First-principles data

1. Ru₂Al₃ (P3̄m1, #164): optPBE-vdW formation energy -0.47 eV per atom
2. SnSTe (I212121), -3% uniaxial strain along [100], other dimensions held: r2SCAN+D3(BJ)+SOC calculated smallest direct gap 0.981 eV
3. LaYCN2O2 (P3m1): mBEEF (remark: doubtful) mean electron effective mass 1.89 electron masses
4. BaPdAgGa (R3m, #160): PET-OMat-S (machine-learned potential) (remark: without LO-TO splitting) highest zone-center phonon frequency 165 cm⁻¹
5. ZrW₂S₆ (C2/m, #12): vdW-DF2 volume 22.1 Å³ per atom
6. MgCuZn₂ (P6₃/mmc, #194): PBEsol lowest optical phonon at the zone centre (negative if imaginary) 55.80 cm⁻¹
7. SrCoO₆Br (P312, #149): LDA+U volume 11.9 Å³ per atom
8. VCr₂Rh₉ (P3̄m1, #164): PBEsol net magnetic moment 0.21 μB per atom
9. HfPtCu₄ (F4̄3m, #216): PBEsol bulk modulus 196 GPa
10. ordered PdIn₀.₅Al₀.₅ (P4/mmm, #123): PBEsol volume 15.6 Å³ per atom
11. Mg₂NaInSe₄ (Cm, #8): WC calculated smallest direct gap 0.917 eV
12. MgAu₂Ga (P4/mmm, #123): r2SCAN (remark: without LO-TO splitting) highest zone-center phonon frequency 230 cm⁻¹
13. CmCo₂ (Fd3̄m, #227), in the CmPt2 lattice: LDA density of states within about 0.2 eV of the Fermi level 1.604 states/eV per atom, spin polarisation near the Fermi level -75.03 %, largest spin moment on one atom 6.452 μB
14. LuNbO4 (Pban): SevenNet-0 (machine-learned potential) volume 11.9 Å³ per atom
15. Zn₄TaPN₆ (Cm, #8): MACE-MPA-0 (machine-learned potential) (remark: without LO-TO splitting) highest zone-center phonon frequency 821 cm⁻¹
16. Na₃HgF₆ (R3, #146): BEEF-vdW (remark: doubtful: the average over energy may be far from the value at the Fermi level itself, and can even change the other way) density of states within about 0.2 eV of the Fermi level 1.051 states/eV per atom
17. Li2Cu2TiS4 (I-42m): evGW0@r2SCAN calculated band gap 3.15 eV
18. In₃Al₂P₂Sb₃ (R3m, #160): PBEsol volume 28.5 Å³ per atom
19. VSeCl (C2/m, #12): r2SCAN+D3(BJ) (remark: doubtful: it relaxed to a cell whose proportions differ from the given one's by over 8%; without LO-TO splitting) highest zone-center phonon frequency 346 cm⁻¹
20. Sr3GeO5 (P-43m), at 20 GPa: PBEsol volume 14.0 Å³ per atom
21. ZnY₃C (Pm3̄m, #221): MACE-MPA-0 (machine-learned potential) longitudinal speed of sound in a polycrystal 5.064 km/s, transverse speed of sound in a polycrystal 2.991 km/s, elastic Debye temperature 346.1 K
22. half-Heusler LiZnAs (F-43m), +2% uniaxial strain along [110], other dimensions held: HSE06 calculated smallest direct gap 1.468 eV [lab value: unstrained LiZnAs (F-43m): band gap 1.51 eV]
23. Mg3BeS4 (R-3m): LDA calculated band gap 2.14 eV
24. Sn₂PbGe₃Te₆ (P1, #1): r2SCAN bulk modulus 29 GPa
25. CaMg5Sb4 (P-3m1): r2SCAN calculated band gap 0.74 eV
26. TiPt4 (I4/m): HSE06 formation energy -0.71 eV per atom
27. rutile-type OsO₂, under +5.4% shear between [110] and [001]: r2SCAN mean distance to the nearest neighbour 1.947 Å, shortest distance from Os to its first shell of neighbours 1.945 Å, longest distance from Os to its first shell of neighbours 2.022 Å
28. MnZrF₆ (R3̄, #148): TASK net magnetic moment 0.63 μB per atom
29. SrCdAsI (R3̄m, #166), -2% equibiaxial strain in (0001): CAM-B3LYP (remark: doubtful: the k-mesh, or the interpolation on it, may be too coarse) calculated band gap 4.77 eV
30. h-BN, under +1.5% shear between [112̄0] and [11̄00]: r2SCAN+rVV10 mean distance to the nearest neighbour 1.438 Å, shortest distance from N to its first shell of neighbours 1.438 Å, longest distance from N to its first shell of neighbours 1.449 Å
31. Hf₃Pt₂ (P3̄m1, #164): MS-B86bl volume 20.6 Å³ per atom
32. LaYCu2 (Fm-3m): PET-OMat-S (machine-learned potential) shear modulus (Hill average) 21.53 GPa, Young's modulus (Hill average) 57.73 GPa, elastic constant C11 91.00 GPa, elastic constant C12 45.19 GPa, elastic constant C44 20.65 GPa, Poisson's ratio (Hill average) 0.341